rigid-ion Morse (force field) gives MgZn4O5 (space group R3m) (+4.5% biaxial strain in the (0001) plane) a mean atomic volume of 12.3 Å^3/atom.

DFT-PBE predicts that AgCuHgI₄ (space group P222, no. 16) has a maximum first-shell Cu–neighbour separation r_max of 2.635 Å.

DFT-r2SCAN gives NaTl-type LiCd a mean density of states in a window of roughly ±0.2 eV centred on EF of 0.314 states/eV per atom and a mean magnitude of the group velocity on the Fermi surface of 10.86 10⁵ m/s.

DFT-PBEsol gives SnSi5C6 (space group P3m1) (-1.2% biaxial strain in the (10-10) plane) a mean atomic volume of 11.0 Å^3/atom.

DFT-r2SCAN predicts that InGa₂Al₂Sb₅ (space group Cm, no. 8) has a ⟨d⟩ from the Sb site to its 4 NNs of 2.702 Å.

DFT-PBEsol predicts that a sheet of WMoTe4 (+0.75% biaxial strain in its plane) has a mean NN distance of 2.724 Å, a vertical distance between the top and bottom atoms of 4.114 Å, a d_min(Mo–first shell) of 2.683 Å and a maximum first-shell Mo–neighbour separation r_max of 2.852 Å.

PET-OMat-S (machine-learned potential) gives TaNbNi₂Al₄ (space group Cm, no. 8) a mean atomic volume of 14.8 Å^3/atom.

DFT-r2SCAN gives TaNbP₂ (space group Cm, no. 8) a mean density of states in a window of roughly ±0.4 eV centred on EF of 0.198 states/eV per atom.

DFT-r2SCAN predicts that Hf₂N₂O (space group Cmcm, no. 63) (on the lattice of Ti2N2O) (remark: doubtful) has an electron effective mass m* of 0.26 m₀.

Stillinger-Weber (force field) gives CdHgSe₂ (space group P-4m2, no. 115) (-1% biaxial strain in the (001) plane) a strain energy per atom of 1.372 meV per atom and a mean biaxial stress (tension positive) of -0.795 GPa.

DFT-PBEsol predicts that ScAlSi2O7 (space group C2) has a calculated minimum direct energy gap of 4.730 eV.

Stillinger-Weber (force field) predicts that Hg₅S₃Se₂ (space group R3m, no. 160) has an arithmetic mean of the Voigt and Reuss shear moduli of 21.81 GPa, a Young's modulus (Voigt–Reuss–Hill average) of 58.49 GPa, a c11 of 92.32 GPa, a c12 of 48.18 GPa, a c13 of 43.42 GPa and a c33 of 96.13 GPa.